DFT results

1. GdLuO3 [Pnma, #62]: an estimate of Ce³⁺'s light (r2SCAN+U ΔSCF and a learned potential's force constants, scaled to measurement) estimated energy of Ce³⁺'s 5d-4f emission 3.29 eV